Q: What does PET-OMat-S (machine-learned potential) give for ScNbMn2 (P4/mmm)?
A: The V/N is 15.3 Å3/atom.